Computed values

- electron-induced dipolar dissociation of gaseous InH3(CO) into H⁻ and InH2(CO)⁺: PBE0-D3(BJ)//ωB97X-D3(BJ) (remark: not checked against measurements) 0 K thermochemical limit for the reaction 8.71 eV
- electron-induced fragmentation of a free Cu(NH3) molecule into a singly charged copper cation, neutral NH3 and 2 outgoing electrons: PBE0-D3(BJ)//ωB97X-D3(BJ) (remark: not checked against measurements) 0 K thermochemical limit for the reaction 8.51 eV